DFT results

formula & symmetry & system & theory & result \\
\hline
tetragonal YNbO$_{4}$ & I4$_{1}$/a & +0.8% (001) biaxial strain & DFT (r2SCAN) & E$_{strain}$ 1.674 meV atom⁻¹; avg. in-plane stress (+ = tension) 2.666 GPa \\
Pd$_{2}$Ni & I4/mmm & under uniaxial strain of +1% in the [001] direction & EAM (force field) & E$_{strain}$ 0.307 meV atom⁻¹; uniaxial stress (tension positive) 0.721 GPa \\
wurtzite-stannite MgCu$_{2}$SiSe$_{4}$ & - & [010], [100] shear strain component = +4.5% & DFT (r2SCAN) & E$_{strain}$ 3.355 meV atom⁻¹; tangential stress 1.087 GPa \\
PtS & P42/mmc & -1% uniaxial strain along [100] & revTPSS & E$_{strain}$ 0.811 meV atom⁻¹; uniaxial stress (tension positive) -1.377 GPa \\
Ba2LaTaO6 & R-3 & +2.4% biaxial strain in the (10-10) plane, other dimensions held & DFT (r2SCAN) & E$_{strain}$ 15.17 meV atom⁻¹; avg. in-plane stress (+ = tension) 6.108 GPa \\
Cd$_{3}$Zn$_{2}$Te$_{5}$ & R3m & +3% [11$\bar{2}$0] uniaxial strain, lateral dimensions fixed & DFT (PBEsol) & E$_{strain}$ 5.846 meV atom⁻¹; uniaxial stress (tension positive) 1.931 GPa \\
tetragonal SrC$_{2}$ & I4/mmm & +1.2% (110) biaxial strain & vdW-DF-cx & E$_{strain}$ 2.585 meV atom⁻¹; avg. in-plane stress (+ = tension) 1.746 GPa \\
SrCa$_{2}$SSe$_{2}$ & Immm & -3.6% (001) biaxial strain & vdW-DF3-opt1 & E$_{strain}$ 24.96 meV atom⁻¹; avg. in-plane stress (+ = tension) -4.516 GPa \\
RbK₂H₂F & No. 139 & (001) in-plane biaxial strain of +1.5%, no out-of-plane cell relaxation & MS1 & E$_{strain}$ 1.098 meV atom⁻¹; avg. in-plane stress (+ = tension) 0.642 GPa \\
In$_{4}$AsPSb$_{2}$ & Cm & [010], [100] shear strain component = +1.2% & r²SCAN+SOC & E$_{strain}$ 0.279 meV atom⁻¹; tangential stress 0.241 GPa \\
BaCu$_{2}$GeSe$_{4}$ & I222 & +1.5% (001) biaxial strain & PET-MAD-S 1.6+D3(BJ) (machine-learned potential) & E$_{strain}$ 2.649 meV atom⁻¹; avg. in-plane stress (+ = tension) 1.111 GPa \\
MgCd$_{3}$Hg$_{2}$Te$_{6}$ & P3m1 & +3.6% [1$\bar{1}$00] uniaxial strain, lateral dimensions fixed & MACE-MPA-0 (machine-learned potential) & E$_{strain}$ 7.716 meV atom⁻¹; uniaxial stress (tension positive) 1.882 GPa \\
ScGaAlN$_{3}$ & I4mm & under uniaxial strain of -0.8% in the [001] direction & PET-OMat-S (machine-learned potential) & E$_{strain}$ 0.490 meV atom⁻¹; uniaxial stress (tension positive) -1.994 GPa \\
GeSi5 & I-4m2 & -1.6% uniaxial strain along [001] & DFT (r2SCAN) & E$_{strain}$ 2.157 meV atom⁻¹; uniaxial stress (tension positive) -2.054 GPa \\
Li$_{2}$Ba$_{2}$ZrS$_{5}$ & C2/m & +1% biaxial (001) strain at constant perpendicular cell length & PET-MAD-S 1.6 (machine-learned potential) & E$_{strain}$ 1.709 meV atom⁻¹; avg. in-plane stress (+ = tension) 1.155 GPa \\
PbSnSeS & Pmm2 & +1% (100) biaxial strain & DFT (r2SCAN) & E$_{strain}$ 1.397 meV atom⁻¹; avg. in-plane stress (+ = tension) 0.808 GPa \\
SrZnO2 & R-3m & +1% biaxial strain in the (10-10) plane & DFT (PBEsol) & E$_{strain}$ 1.594 meV atom⁻¹; avg. in-plane stress (+ = tension) 1.379 GPa \\
In7P2As2Sb3 & R3m & +2.4% uniaxial strain along [0001] & DFT (PBEsol) & E$_{strain}$ 4.282 meV atom⁻¹; uniaxial stress (tension positive) 1.918 GPa \\
Cs$_{2}$Ga$_{2}$As$_{2}$O & C2/m & [100], [010] shear strain component = +2.25% & DFT (LDA) & E$_{strain}$ 1.040 meV atom⁻¹; tangential stress 0.591 GPa \\
Ga$_{3}$NAs$_{2}$ & I$\bar{4}$m2 & +1.5% biaxial (001) strain at constant perpendicular cell length & PET-OMat-S (machine-learned potential) & E$_{strain}$ 4.836 meV atom⁻¹; avg. in-plane stress (+ = tension) 2.622 GPa \\
27R-SiC & - & under uniaxial strain of +1% in the [0001] direction & Tersoff (force field) & E$_{strain}$ 1.692 meV atom⁻¹; uniaxial stress (tension positive) 5.215 GPa \\
CdZn$_{3}$Se$_{3}$Te & Pmm2 & under uniaxial strain of -1.2% in the [010] direction & Stillinger-Weber (force field) & E$_{strain}$ 1.067 meV atom⁻¹; uniaxial stress (tension positive) -1.129 GPa \\
InSbSeTe$_{2}$ & C2/m & +3% [010] uniaxial strain, lateral dimensions fixed & rVV10 & E$_{strain}$ 5.478 meV atom⁻¹; uniaxial stress (tension positive) 1.787 GPa \\
Ca$_{2}$PF & Pmmn & +1% (001) biaxial strain & r²SCAN+D3(BJ) & E$_{strain}$ 1.470 meV atom⁻¹; avg. in-plane stress (+ = tension) 1.109 GPa \\
BaMgAsBr & P4/nmm & +2% (110) biaxial strain & DFT (LDA) & E$_{strain}$ 5.067 meV atom⁻¹; avg. in-plane stress (+ = tension) 1.455 GPa \\
CdZn$_{5}$S$_{4}$Se$_{2}$ & P3m1 & [11$\bar{2}$0], [1$\bar{1}$00] shear strain component = +3.38% & DFT (r2SCAN) & E$_{strain}$ 2.198 meV atom⁻¹; tangential stress 0.970 GPa \\
Sr$_{4}$ZnCdBi$_{4}$ & Cm & +3.6% (001) biaxial strain & DFT (PBEsol) & E$_{strain}$ 15.10 meV atom⁻¹; avg. in-plane stress (+ = tension) 2.077 GPa \\
orthorhombic MgSiN2 & Pna21 & +2.25% biaxial strain in the (100) plane & DFT (LDA) & E$_{strain}$ 11.12 meV atom⁻¹; avg. in-plane stress (+ = tension) 7.861 GPa \\
BeZn$_{3}$Te$_{4}$ & R3m & [1$\bar{1}$00], [0001] shear strain component = +4.5% & PET-OMAD-S (machine-learned potential) & E$_{strain}$ 3.884 meV atom⁻¹; tangential stress 1.059 GPa \\
α-V$_{2}$O$_{5}$ & - & +3% (100) biaxial strain & DFT (r2SCAN) & E$_{strain}$ 7.078 meV atom⁻¹; avg. in-plane stress (+ = tension) 2.687 GPa \\
Rb$_{2}$ZrCl$_{6}$ & R$\bar{3}$ & +3.6% (11$\bar{2}$0) biaxial strain & HSE06+D3(BJ) & E$_{strain}$ 6.357 meV atom⁻¹; avg. in-plane stress (+ = tension) 0.878 GPa \\
InGaN2 & R-3m & -0.8% biaxial strain in the (10-10) plane & DFT (r2SCAN) & E$_{strain}$ 1.791 meV atom⁻¹; avg. in-plane stress (+ = tension) -3.109 GPa \\